Calculated properties

According to optB88-vdW//rev-vdW-DF2, the reaction MoCl5(g) + 5 Zn(C2H5)2(g) → Mo(s) + 5 Zn(C2H5)Cl(g) + 5 C2H4(g) + 5/2 H2(g) (remark: this method missed its lab check, putting depositions too far uphill) has an electronic reaction energy of 0.03 eV, a reaction free energy with each gas at 1 bar (200 °C) of -4.87 eV, a reaction free energy with each gas at 1 bar (300 °C) of -5.74 eV and a reaction free energy with each gas at 1 bar (400 °C) of -6.61 eV.

At the rev-vdW-DF2 level, the reaction Co(CH2CHCH2)(CO)3(g) + 2 SiH4(g) → CoSi2(s) + CH3CHCH2(g) + 3 CO(g) + 7/2 H2(g) (remark: this method missed its lab check, putting depositions too far uphill) shows an electronic reaction energy of 0.24 eV, a reaction free energy with each gas at 1 bar (200 °C) of -2.68 eV, a reaction free energy with each gas at 1 bar (300 °C) of -3.24 eV and a reaction free energy with each gas at 1 bar (400 °C) of -3.81 eV.

At the r2SCAN+rVV10//rev-vdW-DF2 level, Ru(s) formation from Ru(PF$_3$)$_5$(g) and 5 N$_2$O(g) with 5 POF$_3$(g) and 5 N$_2$(g) as by-products (remark: this method missed its lab check, putting depositions too far uphill) shows an electronic reaction energy of -14.18 eV, a reaction free energy with each gas at 1 bar (200 °C) of -17.22 eV, a reaction free energy with each gas at 1 bar (300 °C) of -17.78 eV and a reaction free energy with each gas at 1 bar (400 °C) of -18.34 eV.

According to r2SCAN+rVV10//rev-vdW-DF2, the reaction Mo(PF3)6(g) + 2/3 Si3H8(g) → MoSi2(s) + 6 PF3(g) + 8/3 H2(g) (remark: this method missed its lab check, putting depositions too far uphill) has an electronic reaction energy of 2.40 eV, a reaction free energy with each gas at 1 bar (200 °C) of -2.91 eV, a reaction free energy with each gas at 1 bar (300 °C) of -3.91 eV and a reaction free energy with each gas at 1 bar (400 °C) of -4.89 eV.